{"compound": "Nb7Sn", "space_group": "Im-3m", "method": "PBE", "heat of formation [eV per atom]": -0.07}
{"compound": "U2O4Br3Cl", "space_group": "C2/m", "method": "r2SCAN+U", "heat of formation [eV per atom]": -2.33}